Formula & Case & Theory & Remark & Result \\
\hline
amorphous oxide with a metal composition of In:Ga:Zn = 1:3:2 & In atom (neighbours O at 2.11, 2.12, 2.17, 2.20, 2.23 and 2.48 Å; nearest metal Ga at 3.01 Å; 5.54 Å from the defect) at an O vacancy (charge +1; the missing O was bonded to 2 Ga and 1 Zn; nearest metals Ga at 1.7 Å, Zn at 2.9 Å, Ga at 3.0 Å, Ga at 3.1 Å and Ga at 3.3 Å) & LAK on r²SCAN geometries & a learned potential made the glass; this form is never the stable one in HSE06 & net s spin on the atom (in its PAW sphere) 0.002 electrons; net p spin on the atom (in its PAW sphere) 0.000 electrons; net d spin on the atom (in its PAW sphere) 0.001 electrons \\
amorphous oxide with a metal composition of In:Ga:Zn = 4:2:3 & In atom (neighbours O at 2.08, 2.12, 2.12, 2.18 and 2.22 Å; nearest metal In at 3.21 Å; 4.5 Å from the defect) at an O vacancy (charge +1; the missing O was bonded to 3 In; nearest metals In at 2.1 Å, In at 2.1 Å, In at 2.5 Å, Zn at 2.9 Å and In at 3.3 Å) & HSE06 on r²SCAN geometries & a learned potential made the glass; it may ionize in a larger cell; this form is never the stable one in HSE06 & net s spin on the atom (in its PAW sphere) 0.007 electrons; net p spin on the atom (in its PAW sphere) 0.000 electrons; net d spin on the atom (in its PAW sphere) 0.000 electrons \\
non-crystalline Ga₂O₃ & O atom (neighbours Ga at 1.86 Å (which has 4 O), Ga at 1.86 Å (3 O), Ga at 1.90 Å (4 O); 3.14 Å from the defect) at an O vacancy holding one H (charge 0; as H on metal; the missing O was bonded to 3 Ga; nearest metals Ga at 1.6 Å, Ga at 1.8 Å, Ga at 2.0 Å, Ga at 3.2 Å and Ga at 3.4 Å) & r2SCAN meta-GGA & a learned potential made the glass; this form is never the stable one in HSE06 & net s spin on the atom (in its PAW sphere) 0.007 electrons; net p spin on the atom (in its PAW sphere) 0.041 electrons \\
non-crystalline InGaZnO₄ formed by cooling at 3 kelvin per picosecond & In atom (neighbours O at 2.05, 2.08, 2.16, 2.19 and 2.29 Å; nearest metal In at 3.14 Å; 4.93 Å from the defect) at an O vacancy (charge +1; the missing O was bonded to 1 In, 1 Ga and 2 Zn; nearest metals Ga at 1.8 Å, Zn at 1.9 Å, In at 2.5 Å, Zn at 2.8 Å and Ga at 3.6 Å) & LAK on r²SCAN geometries & a learned potential made the glass; it may ionize in a larger cell; this form is never the stable one in HSE06 & net s spin on the atom (in its PAW sphere) 0.006 electrons; net p spin on the atom (in its PAW sphere) 0.003 electrons; net d spin on the atom (in its PAW sphere) 0.000 electrons \\
a-InGaO (In:Ga = 1:2) & H atom (neighbours In at 2.05 Å (which has 6 O), In at 2.19 Å (5 O); nearest O at 1.81 and 2.40 Å) at an O vacancy holding two H (charge +1; as two H on metals; the missing O was bonded to 1 In and 2 Ga; nearest metals Ga at 1.8 Å, In at 2.4 Å, In at 3.1 Å, Ga at 3.3 Å and Ga at 3.4 Å) & r2SCAN meta-GGA & a learned potential made the glass; this form is never the stable one in HSE06 & net s spin on the atom (in its PAW sphere) 0.204 electrons \\
amorphous In-Ga-Zn oxide (In:Ga:Zn = 5:1:6) & Zn atom (neighbours O at 1.95, 2.07 and 2.17 Å; H at 1.65 Å; nearest metal Zn at 2.80 Å; 1.65 Å from the defect) at an O vacancy holding one H (charge 0; as H on metal; the missing O was bonded to 1 In and 3 Zn; nearest metals Zn at 1.9 Å, Zn at 2.0 Å, In at 2.2 Å, Zn at 2.2 Å and Zn at 3.1 Å) & r2SCAN meta-GGA & a learned potential made the glass; it may ionize in a larger cell; this form is never the stable one in HSE06 & net s spin on the atom (in its PAW sphere) 0.023 electrons; net p spin on the atom (in its PAW sphere) 0.034 electrons; net d spin on the atom (in its PAW sphere) 0.006 electrons \\
a-InZnO (In:Zn = 1:2) & In atom (neighbours O at 2.07, 2.12, 2.16, 2.27 and 2.30 Å; H at 2.06 Å; nearest metal Zn at 3.00 Å; 2.06 Å from the defect) at interstitial H (charge 0; as H on metal; nearest metals Zn at 1.7 Å, In at 2.1 Å, In at 2.5 Å, Zn at 2.9 Å and Zn at 3.0 Å) & LAK on r²SCAN geometries & a learned potential made the glass; the structure isn't a minimum in HSE06; this form is never the stable one in HSE06 & net s spin on the atom (in its PAW sphere) -0.005 electrons; net p spin on the atom (in its PAW sphere) -0.001 electrons; net d spin on the atom (in its PAW sphere) 0.009 electrons \\
amorphous oxide with a metal composition of In:Ga:Zn = 1:2:1 & O atom (neighbours Ga at 1.83 Å (which has 3 O), In at 2.16 Å (5 O), In at 2.21 Å (6 O); 2.78 Å from the defect) at an O vacancy (charge +1; the missing O was bonded to 1 In, 1 Ga and 1 Zn; nearest metals Ga at 1.9 Å, In at 2.1 Å, Zn at 2.1 Å, Zn at 3.4 Å and Ga at 3.5 Å) & LAK on r²SCAN geometries & a learned potential made the glass; this form is never the stable one in HSE06 & net s spin on the atom (in its PAW sphere) 0.008 electrons; net p spin on the atom (in its PAW sphere) 0.094 electrons \\